Q: What does transition-state theory on rev-vdW-DF2//r2SCAN+rVV10 (no better than guessing on published processes) give for the initial uptake of bis(ethylcyclopentadienyl)ruthenium after the inhibitor hexafluoroacetylacetone (enol) (100 Pa; a layer with a one-molecule gap in each cell wherever it stays) on pristine Ru(0001) against a methylated amorphous SiO2 model of SiOCH bearing 2.8 Si-CH3 and 1.4 OH groups per nm² (precursor at 10 Pa) (remark: this method missed its lab check on sticking probabilities; first steps on ideal surfaces, not a film's selectivity; one patch of a glass that a learned potential made; the limits are for a further step that takes 1 s or no time; the slab may have a lower form; this approach missed its lab check on selectivity; uptake on Ru(0001) may be too high; uptake on SiOCH may be too high)?
A: The lower limit of log10 of the uptake-rate ratio Ru(0001)/SiOCH at 150 °C is 19.1 and the upper bound of log_10(r_Ru(0001)/r_SiOCH), r = uptake rate, at 150 °C is 22.0.